Simulation summary

[r²SCAN+rVV10] bare α-MoO3(010), ligand transfer O* + BF3 → O-BF2* + F*, which hands F to a top Mo atom (originally bonded to 6 O), 1.29 nm² cell (remark: a structure isn't fully relaxed; the slab may be too thin): length of the newly formed F-Mo bond in the product = 1.90 angstrom, length of the newly formed B-O bond in the product = 1.38 angstrom